Calculated properties

Bi2TiO5 (space group Cmc2_1) by HSE06 hybrid DFT => formation enthalpy -1.92 eV/atom
Cs2SnTe2Se (space group C2/m) by r²SCAN+rVV10 => formation enthalpy -0.96 eV/atom
MgRh2P (space group Pnma) by r2SCAN meta-GGA => formation enthalpy -0.79 eV/atom
InAsSe (space group C2/m) by r²SCAN+rVV10 => formation enthalpy -0.35 eV/atom
LiVO(PO4) (space group Pnma) by r²SCAN+U => formation enthalpy -2.58 eV/atom
CaTi(BO3)2 (space group R-3) by r²SCAN+U+rVV10 => formation enthalpy -3.09 eV/atom
WB4 (space group P6_3/mmc) by r2SCAN meta-GGA => formation enthalpy -0.24 eV/atom
BiPdTe (space group P213) by r2SCAN meta-GGA => formation enthalpy -0.35 eV/atom
YPb3 (space group Pm-3m) by r2SCAN meta-GGA => formation enthalpy -0.37 eV/atom [measured: formation enthalpy = -112.1 kJ/mol (direct isoperibol calorimetry)]
NaRu2V3O12 (space group P-1) by r²SCAN+U => formation enthalpy -1.91 eV/atom
AgMg2AlSe4 (space group I-42m) by HSE06 hybrid DFT => formation enthalpy -1.10 eV/atom
Ag2CdSnTe3S (space group Cm) by HSE06 hybrid DFT => formation enthalpy -0.34 eV/atom